Computed values

InN (#55)
functional: HSE
calculated least direct gap: 0.71 eV
experimental value: InN (wurtzite, P63mc): band gap = 0.7 eV (298 K, approximate)

Ba$_4$Y$_3$AgAl$_4$O$_{15}$ (#156), pair: Ba Y
functional: a learned potential, in random cells that it relaxed and DFT didn't
ordering energy by a learned potential, in cells that it relaxed and DFT didn't: 107 meV per atom